DFT results

[DFT-r2SCAN] cubic iridium in Fm-3m, cubic, freestanding 1.09-nm-thick (110)-oriented thin film, slab of 8 atomic layers, ordered F adlayer (9.5 atoms/nm²) on the top surface (remark: magnetic here, unlike the bulk, perhaps spuriously; functionals differ widely on its moments): max. site magnetic moment = 0.38 Bohr magnetons, lowest site magnetic moment (largest moment taken as positive) = -0.01 Bohr magnetons, net magnetic moment per 9-atom cell (sum of atomic moments) = 0.61 Bohr magnetons
[DFT-r2SCAN] hexagonal ruthenium in P6_3/mmc, hexagonal, freestanding NW (wire axis ∥ [10-10], D = 0.61 nm), 10 atoms per unit cell (remark: magnetic here, unlike the bulk, perhaps spuriously; functionals differ widely on its moments): max. site magnetic moment = 1.09 Bohr magnetons, lowest site magnetic moment (largest moment taken as positive) = -0.29 Bohr magnetons, net magnetic moment per 10-atom cell (sum of atomic moments) = 5.66 Bohr magnetons
[RPBE on rescaled r2SCAN geometries] RuAl in Pm-3m, free-standing 1.47 nm diameter [100] nanowire, 38 atoms per repeat, as Al19Ru19 (remark: functionals differ widely on its moments; another spin state competes): max. site magnetic moment = 0.30 Bohr magnetons, lowest site magnetic moment (largest moment taken as positive) = 0.00 Bohr magnetons, net magnetic moment per 38-atom cell (sum of atomic moments) = 1.57 Bohr magnetons
[DFT-PBEsol] Co in P63/mmc, cleavage through a sheet of V on Co sites in the (0001) plane, 4.78 V per nm² or 1 per 4 primitive cells of the plane, neutral cell, cut between atomic planes 1.98 Å apart: maximum local magnetic moment at a rigid opening of 2.2 Å = 1.77 Bohr magnetons, largest magnetic moment on any atom after complete rigid separation = 1.76 Bohr magnetons
[DFT-r2SCAN] MoP in P-6m2, free-standing 1.78 nm thick (11-20) film, 11 atomic layers (remark: magnetic here, unlike the bulk, perhaps spuriously; functionals differ widely on its moments): max. site magnetic moment = 1.38 Bohr magnetons, lowest site magnetic moment (largest moment taken as positive) = -0.03 Bohr magnetons, net magnetic moment per 22-atom cell (sum of atomic moments) = 3.12 Bohr magnetons
[RPBE on rescaled r2SCAN geometries] Rh in Fm-3m, free-standing 1.76 nm thick (111) film, 8 atomic layers, with 8 H atoms/nm² adsorbed in an ordered layer on the top face (remark: functionals differ widely on its moments): max. site magnetic moment = 0.00 Bohr magnetons